{"formula": "monoclinic HfO2", "sg": "P21/c", "case": "Lu on Hf's site next to W on Hf's site, charge +1", "xc": "DFT-r2SCAN", "Bader partial charge q on one hafnium atom lying 4.4 Å from the defect center [e]": 2.66, "Bader partial charge q on one hafnium atom lying 4.5 Å from the defect center [e]": 2.66}